{"compound": "In-Ga-Zn oxide (amorphous, 1:2:1 metal atomic ratio)", "system": "O atom (bonded to 2 Ga and 1 Zn; 3.02 Å from the defect) at an O vacancy holding one H (charge +1; as H on metal; the missing O was bonded to 3 Ga; nearest metals Ga at 1.7 Å, Ga at 2.7 Å, Zn at 3.2 Å, Ga at 3.3 Å and Zn at 3.5 Å)", "method": "r2SCAN", "remark": "such values missed their lab check; a learned potential made the glass; the sign means little, as η is near 1", "¹⁷O quadrupolar coupling constant C_Q [MHz]": -2.75, "EFG tensor asymmetry": 0.93}
{"compound": "amorphous indium zinc oxide with an atomic In:Zn ratio of 5:1", "system": "O atom (bonded to 3 In; 3.97 Å from the defect) at interstitial H (charge -1; as a hydroxyl; nearest metals In at 2.4 Å, In at 2.7 Å, In at 2.7 Å, In at 2.7 Å and In at 2.8 Å)", "method": "r2SCAN", "remark": "such values missed their lab check; a learned potential made the glass; it may ionize in a larger cell; metals trap two of the electrons, and in HSE06 such forms are almost never as stable as charge +1", "¹⁷O quadrupolar coupling constant C_Q [MHz]": 5.45, "EFG tensor asymmetry": 0.65}
{"compound": "In-Ga-Zn oxide (amorphous, 3:1:2 metal atomic ratio)", "system": "O atom (bonded to 3 In and 1 Zn; 3.65 Å from the defect) at an O vacancy (charge +2; the missing O was bonded to 1 In and 2 Zn; nearest metals Zn at 2.2 Å, In at 2.6 Å, Zn at 2.9 Å, Zn at 3.2 Å and In at 3.2 Å)", "method": "LAK on r2SCAN geometries", "remark": "such values missed their lab check; a learned potential made the glass", "¹⁷O quadrupolar coupling constant C_Q [MHz]": 2.41}
{"compound": "a-InGaZnO₄ cooled at a rate of 270 × 10¹² K/s", "system": "O atom (bonded to 2 In and 2 Zn; 2.97 Å from the defect) at an O vacancy holding one H (charge +1; as H on metal; the missing O was bonded to 1 In and 2 Zn; nearest metals Zn at 1.8 Å, In at 2.2 Å, Zn at 2.3 Å, In at 2.8 Å and Ga at 3.1 Å)", "method": "r2SCAN", "remark": "such values missed their lab check; a learned potential made the glass; includes a lasting rearrangement of the glass", "¹⁷O quadrupolar coupling constant C_Q [MHz]": 1.89, "EFG tensor asymmetry": 0.80}
{"compound": "In-Ga-Zn oxide (amorphous, 1:1:4 metal atomic ratio)", "system": "O atom (bonded to 1 In and 3 Zn; 3.52 Å from the defect) at an O vacancy (charge +2; the missing O was bonded to 1 In and 3 Zn; nearest metals In at 2.0 Å, Zn at 2.4 Å, Zn at 2.4 Å, Zn at 2.5 Å and Zn at 3.1 Å)", "method": "r2SCAN", "remark": "such values missed their lab check; a learned potential made the glass", "¹⁷O quadrupolar coupling constant C_Q [MHz]": 1.35, "EFG tensor asymmetry": 0.89}
{"compound": "In-Ga-Zn oxide (amorphous, 2:2:1 metal atomic ratio)", "system": "O atom (bonded to 1 In and 2 Ga; 3.84 Å from the defect) at interstitial H (charge -1; as H on metal; nearest metals In at 1.8 Å, In at 2.0 Å, Ga at 2.8 Å, In at 3.1 Å and Zn at 3.2 Å)", "method": "HSE06 on r2SCAN geometries", "remark": "such values missed their lab check; a learned potential made the glass; usually not the lowest form at this charge", "¹⁷O quadrupolar coupling constant C_Q [MHz]": 5.19}
{"compound": "amorphous In-Ga-Zn oxide (In:Ga:Zn = 5:1:3)", "system": "O atom (bonded to 2 In and 2 Zn; 3.25 Å from the defect) at an O vacancy (charge 0; the missing O was bonded to 2 In, 1 Ga and 1 Zn; nearest metals Ga at 1.8 Å, In at 2.1 Å, In at 2.1 Å, Zn at 2.5 Å and Ga at 3.5 Å)", "method": "LAK on r2SCAN geometries", "remark": "such values missed their lab check; a learned potential made the glass", "¹⁷O quadrupolar coupling constant C_Q [MHz]": 1.68}
{"compound": "In-Ga-Zn oxide (amorphous, 2:1:3 metal atomic ratio)", "system": "O atom (neighbours Zn at 1.87 Å (which has 3 O), In at 2.17 Å (6 O), In at 2.20 Å (5 O), In at 2.25 Å (5 O); 2.56 Å from the defect) at an O vacancy (charge +2; the missing O was bonded to 2 In, 1 Ga and 1 Zn; nearest metals In at 2.4 Å, In at 2.5 Å, Zn at 2.6 Å, Ga at 2.8 Å and Zn at 2.9 Å)", "method": "HSE06 on r2SCAN geometries", "remark": "such values missed their lab check; a learned potential made the glass; the sign means little, as η is near 1", "¹⁷O quadrupolar coupling constant C_Q [MHz]": 1.97, "EFG tensor asymmetry": 0.92}
{"compound": "amorphous indium zinc oxide with an atomic In:Zn ratio of 2:1", "system": "O atom (neighbours Zn at 1.92 Å (which has 4 O), Zn at 1.97 Å (4 O), Zn at 2.03 Å (4 O), In at 2.22 Å (6 O); 2.7 Å from the defect) at an O vacancy holding two H (charge 0; as two H on metals; the missing O was bonded to 2 In and 2 Zn; nearest metals In at 2.1 Å, Zn at 2.2 Å, Zn at 2.3 Å, In at 2.3 Å and Zn at 3.3 Å)", "method": "r2SCAN", "remark": "such values missed their lab check; a learned potential made the glass", "¹⁷O quadrupolar coupling constant C_Q [MHz]": -2.76, "EFG tensor asymmetry": 0.32}
{"compound": "amorphous indium zinc oxide with an atomic In:Zn ratio of 1:1", "system": "O atom (neighbours Zn at 1.97 Å (which has 4 O), Zn at 2.04 Å (4 O), In at 2.09 Å (5 O), In at 2.18 Å (6 O); 2.69 Å from the defect) at an O vacancy holding one H (charge +1; as H on metal; the missing O was bonded to 2 In and 1 Zn; nearest metals In at 2.0 Å, Zn at 2.1 Å, In at 2.2 Å, In at 3.1 Å and Zn at 3.7 Å)", "method": "LAK on r2SCAN geometries", "remark": "such values missed their lab check; a learned potential made the glass", "¹⁷O quadrupolar coupling constant C_Q [MHz]": 3.57, "EFG tensor asymmetry": 0.20}
{"compound": "In-Ga-Zn oxide (amorphous, 5:1:6 metal atomic ratio)", "system": "O atom (bonded to 1 In and 3 Zn; 3.18 Å from the defect) at an O vacancy (charge +2; the missing O was bonded to 2 In and 2 Zn; nearest metals Zn at 1.9 Å, In at 2.2 Å, In at 2.3 Å, Zn at 2.6 Å and Ga at 3.2 Å)", "method": "LAK on r2SCAN geometries", "remark": "such values missed their lab check; a learned potential made the glass; the sign means little, as η is near 1", "¹⁷O quadrupolar coupling constant C_Q [MHz]": 2.79}
{"compound": "amorphous indium zinc oxide with an atomic In:Zn ratio of 1:3", "system": "O atom (bonded to 1 In and 3 Zn; 3.67 Å from the defect) at interstitial H (charge -1; as a hydroxyl; nearest metals In at 2.4 Å, Zn at 2.5 Å, Zn at 2.6 Å, Zn at 2.8 Å and Zn at 2.9 Å)", "method": "r2SCAN", "remark": "such values missed their lab check; a learned potential made the glass; it may ionize in a larger cell; metals trap two of the electrons, and in HSE06 such forms are almost never as stable as charge +1; includes a lasting rearrangement of the glass", "¹⁷O quadrupolar coupling constant C_Q [MHz]": 2.74, "EFG tensor asymmetry": 0.79}
{"compound": "In-Ga-Zn oxide (amorphous, 1:3:6 metal atomic ratio)", "system": "O atom (bonded to 1 In, 1 Ga and 1 Zn; 2.72 Å from the defect) at interstitial H (charge -1; as H on metal; nearest metals Ga at 1.6 Å, Zn at 2.0 Å, Zn at 2.1 Å, Zn at 3.2 Å and Zn at 3.3 Å)", "method": "LAK on r2SCAN geometries", "remark": "such values missed their lab check; a learned potential made the glass; usually not the lowest form at this charge", "¹⁷O quadrupolar coupling constant C_Q [MHz]": 3.62}
{"compound": "amorphous In-Ga-Zn oxide (In:Ga:Zn = 4:2:3)", "system": "O atom (bonded to 2 In, 1 Ga and 1 Zn; 3.61 Å from the defect) at interstitial H (charge +1; as a hydroxyl; nearest metals Zn at 2.4 Å, In at 2.4 Å, In at 2.7 Å, In at 2.8 Å and In at 3.0 Å)", "method": "r2SCAN", "remark": "such values missed their lab check; a learned potential made the glass", "¹⁷O quadrupolar coupling constant C_Q [MHz]": 2.51, "EFG tensor asymmetry": 0.61}
{"compound": "amorphous indium gallium oxide with an atomic In:Ga ratio of 1:5", "system": "O atom (bonded to 2 In and 1 Ga; 2.83 Å from the defect) at an O vacancy (charge 0; the missing O was bonded to 3 Ga; nearest metals Ga at 1.5 Å, Ga at 1.6 Å, Ga at 2.2 Å, Ga at 3.5 Å and Ga at 3.9 Å)", "method": "HSE06 on r2SCAN geometries", "remark": "such values missed their lab check; a learned potential made the glass", "¹⁷O quadrupolar coupling constant C_Q [MHz]": 5.91}
{"compound": "In-Ga-Zn oxide (amorphous, 2:1:1 metal atomic ratio)", "system": "O atom (bonded to 2 In and 2 Zn at 1.94 to 2.12 Å), quenched sample no. 4, free of defects", "method": "r2SCAN with semicore states", "remark": "such values missed their lab check; a learned potential made the glass", "¹⁷O quadrupolar coupling constant C_Q [MHz]": -2.64}
{"compound": "amorphous-phase Ga₂O₃", "system": "O atom (bonded to 3 Ga; 2.70 Å from the defect) at interstitial H (charge -1; as H on metal; nearest metals Ga at 1.5 Å, Ga at 2.7 Å, Ga at 2.9 Å, Ga at 3.1 Å and Ga at 3.4 Å)", "method": "HSE06 on r2SCAN geometries", "remark": "such values missed their lab check; a learned potential made the glass; usually not the lowest form at this charge", "¹⁷O quadrupolar coupling constant C_Q [MHz]": 4.15}
{"compound": "In-Ga-Zn oxide (amorphous, 2:1:2 metal atomic ratio)", "system": "O atom (bonded to 3 In and 1 Ga at 1.90 to 2.24 Å), quenched sample no. 3, free of defects", "method": "r2SCAN", "remark": "such values missed their lab check; a learned potential made the glass", "¹⁷O quadrupolar coupling constant C_Q [MHz]": -1.86, "EFG tensor asymmetry": 0.54}
{"compound": "amorphous-phase In₂O₃", "system": "O atom (bonded to 3 In; 2.72 Å from the defect) at an O vacancy (charge +2; the missing O was bonded to 4 In; nearest metals In at 2.5 Å, In at 2.6 Å, In at 2.6 Å, In at 2.8 Å and In at 3.3 Å)", "method": "LAK on r2SCAN geometries", "remark": "such values missed their lab check; a learned potential made the glass", "¹⁷O quadrupolar coupling constant C_Q [MHz]": 5.32}
{"compound": "amorphous In-Zn oxide (In:Zn = 1:2)", "system": "O atom (bonded to 4 Zn at 1.94 to 2.02 Å), defect-free, quenched sample 2", "method": "r2SCAN", "remark": "such values missed their lab check; a learned potential made the glass", "¹⁷O quadrupolar coupling constant C_Q [MHz]": 2.83, "EFG tensor asymmetry": 0.70}
{"compound": "amorphous indium gallium oxide with an atomic In:Ga ratio of 3:1", "system": "O atom (bonded to 3 In and 1 Ga at 1.88 to 2.31 Å), quenched sample no. 4, free of defects", "method": "r2SCAN", "remark": "such values missed their lab check; a learned potential made the glass", "¹⁷O quadrupolar coupling constant C_Q [MHz]": 2.60, "EFG tensor asymmetry": 0.08}
{"compound": "amorphous In-Ga-Zn oxide (In:Ga:Zn = 4:1:1)", "system": "O atom (bonded to 2 In and 2 Ga at 1.93 to 2.27 Å), defect-free, quenched sample 3", "method": "r2SCAN with semicore states", "remark": "such values missed their lab check; a learned potential made the glass", "¹⁷O quadrupolar coupling constant C_Q [MHz]": 3.84}
{"compound": "In-Ga-Zn oxide (amorphous, 1:3:2 metal atomic ratio)", "system": "O atom (bonded to 1 Ga and 3 Zn; 3.01 Å from the defect) at an O vacancy holding one H (charge -1; as H on metal; the missing O was bonded to 1 In, 1 Ga and 1 Zn; nearest metals Zn at 1.5 Å, Ga at 1.6 Å, In at 2.4 Å, Ga at 3.1 Å and Zn at 3.3 Å)", "method": "r2SCAN", "remark": "such values missed their lab check; a learned potential made the glass; the structure isn't a minimum in HSE06; metals trap two of the electrons, and in HSE06 such forms are almost never as stable as charge +1", "¹⁷O quadrupolar coupling constant C_Q [MHz]": -3.47, "EFG tensor asymmetry": 0.75}
{"compound": "amorphous indium zinc oxide with an atomic In:Zn ratio of 1:5", "system": "O atom (bonded to 1 In and 3 Zn; 3.11 Å from the defect) at an O vacancy holding one H (charge +1; as H on metal; the missing O was bonded to 3 In; nearest metals In at 2.1 Å, In at 2.2 Å, In at 2.9 Å, In at 3.5 Å and Zn at 3.6 Å)", "method": "HSE06 on r2SCAN geometries", "remark": "such values missed their lab check; a learned potential made the glass", "¹⁷O quadrupolar coupling constant C_Q [MHz]": 3.61}
{"compound": "amorphous Ga-Zn oxide (Ga:Zn = 1:1)", "system": "O atom (bonded to 2 Ga and 1 Zn; 3.66 Å from the defect) at interstitial H (charge -1; as H on metal; nearest metals Ga at 1.6 Å, Zn at 2.4 Å, Ga at 3.0 Å, Ga at 3.2 Å and Zn at 3.3 Å)", "method": "LAK on r2SCAN geometries", "remark": "such values missed their lab check; a learned potential made the glass; usually not the lowest form at this charge", "¹⁷O quadrupolar coupling constant C_Q [MHz]": 5.57}
{"compound": "amorphous gallium zinc oxide with an atomic Ga:Zn ratio of 2:1", "system": "O atom (bonded to 2 Ga and 1 Zn at 1.81 to 1.99 Å) (the 2nd highest in coupling of 3 such), quenched sample no. 1, free of defects", "method": "LAK on r2SCAN geometries", "remark": "such values missed their lab check; a learned potential made the glass", "¹⁷O quadrupolar coupling constant C_Q [MHz]": 4.98}
{"compound": "In-Ga-Zn oxide (amorphous, 3:1:1 metal atomic ratio)", "system": "O atom (bonded to 3 In and 1 Zn; 3.72 Å from the defect) at interstitial H (charge +1; as a hydroxyl; nearest metals In at 2.6 Å, In at 2.6 Å, In at 3.0 Å, Ga at 3.2 Å and In at 3.8 Å)", "method": "HSE06 on r2SCAN geometries", "remark": "such values missed their lab check; a learned potential made the glass", "¹⁷O quadrupolar coupling constant C_Q [MHz]": -2.08}